Calculated properties

crystal, space group, theory, remark, result
"trigonal CaMg2Bi2 (0001)/cubic GaAs (111)A junction, lattice match 2", -, r2SCAN+rVV10, -, interface separation energy 0.975 J/m2; shortest distance across the interface 2.70 Å; potential step due to the interface dipole -0.876 eV
cubic Mo3Si (100)/cubic V3Si (100) junction, -, r2SCAN+rVV10, -, interface separation energy 6.56 J/m2; shortest distance across the interface 2.38 Å; work function of Mo3Si minus that of V3Si -0.390 eV
Ca contact to GaP (110), -, r²SCAN, -, specific interface energy γ_i -2.66 J/m2
antifluorite K2S (110)/ferroelectric orthorhombic ZrO2 (110) heterointerface, -, r2SCAN+rVV10 with HSE06 band edges, -, valence band step from ZrO2 to K2S 1.36 eV; conduction band step from ZrO2 to K2S -0.782 eV
cubic InSb (110)/tetragonal LaOF (100) heterointerface, -, r2SCAN+rVV10 with HSE06 band edges, -, valence band step from LaOF to InSb 2.62 eV; conduction band step from LaOF to InSb -3.69 eV
rhombohedral PtTe (0001)/hexagonal ZrB2 (11-20) junction, -, r2SCAN+rVV10, -, interface separation energy 1.85 J/m2; shortest distance across the interface 2.27 Å; work function of PtTe minus that of ZrB2 0.784 eV
Cu(001) on ZnO(11−20) (wurtzite structure), -, r2SCAN+rVV10, -, interfacial distance 1.91 Å
hafnium titanium nitride HfTi4N4, "I4/m, no. 87", r²SCAN, -, magnetic moment per atom 0.0 μB/atom
β-W (100)/tetragonal Ta4N5 (001) junction, -, r2SCAN+rVV10, -, interface separation energy 3.57 J/m2; shortest distance across the interface 2.13 Å; work function of W minus that of Ta4N5 2.50 eV
tetragonal Zr5Te4 (100)/cubic YIr2 (110) junction, -, r2SCAN+rVV10, -, interface separation energy 2.85 J/m2; shortest distance across the interface 2.62 Å; work function of Zr5Te4 minus that of YIr2 -1.09 eV
I41/amd TbVO4(100) on I41/a HfGeO4(112), -, r2SCAN+rVV10, -, interface separation energy 1.77 J/m2; shortest distance across the interface 1.80 Å; potential step due to the interface dipole -0.362 eV
"Fm-3m RbCl(100) on I-42d CuGaSe2(110), fit 2", -, r2SCAN+rVV10, -, interface separation energy 0.219 J/m2; shortest distance across the interface 2.32 Å; potential step due to the interface dipole -1.10 eV
cubic PbSe (111)/hexagonal ZnS (10-10) [4H polytype] heterointerface, -, r2SCAN+rVV10 with HSE06 band edges, -, valence band step from ZnS to PbSe 1.75 eV; conduction band step from ZnS to PbSe -1.38 eV
R-3c Al2O3(0001) on R-3m GeSb2Te4(0001), -, r2SCAN+rVV10, -, interface separation energy 0.384 J/m2; shortest distance across the interface 2.90 Å; potential step due to the interface dipole 0.692 eV
rhombohedral NaTmS2 (10-14)/cubic CaS (100) heterointerface, -, r2SCAN+rVV10 with HSE06 band edges, 4f levels left out, valence band step from CaS to NaTmS2 -0.0255 eV; conduction band step from CaS to NaTmS2 -0.254 eV
tetragonal WSi2 (001) deposited on cubic Lu2O3 (100), -, r2SCAN+rVV10 with HSE06 band edges, this method failed a lab check: a barrier's change between two metals on one substrate, Schottky barrier to the conduction band 2.12 eV; Schottky barrier to the valence band 3.60 eV